Computed values

| crystal | symmetry | method | density of states within about 0.4 eV of the Fermi energy [states/eV per atom] | ω_max(Γ) of the simulation cell [1/cm] |
|---|---|---|---|---|
| Mg3InSc4Ni2 | Amm2 | DFT-r2SCAN | 0.535 | 276.6 |